First-principles data

PET-OMAD-S (machine-learned potential) gives Pb2CGe [#160] a single-crystal elastic constant C44 of 21.46 GPa, a ν_VRH of 0.334, a speed of sound (longitudinal, polycrystalline) of 3.085 km s⁻¹, a S-wave velocity of the polycrystalline material of 1.541 km s⁻¹ and an elastic Debye temperature θD of 177.3 K.

WC gives Y2PtAg [Fm-3m] a single-crystal elastic constant C44 of 36.02 GPa, a ν_VRH of 0.349, a speed of sound (longitudinal, polycrystalline) of 3.946 km s⁻¹, a S-wave velocity of the polycrystalline material of 1.901 km s⁻¹ and an elastic Debye temperature θD of 228.4 K.

MACE-MPA-0 (machine-learned potential) gives ZrTiNi2Ge4 [#99] a single-crystal elastic constant C44 of 84.05 GPa, a ν_VRH of 0.261, a speed of sound (longitudinal, polycrystalline) of 5.345 km s⁻¹, a S-wave velocity of the polycrystalline material of 3.038 km s⁻¹ and an elastic Debye temperature θD of 402.0 K.

PET-OMat-S (machine-learned potential) gives Y3PtZn2 [P-3m1] a single-crystal elastic constant C44 of 27.01 GPa, a ν_VRH of 0.327, a speed of sound (longitudinal, polycrystalline) of 3.926 km s⁻¹, a S-wave velocity of the polycrystalline material of 1.990 km s⁻¹ and an elastic Debye temperature θD of 236.3 K.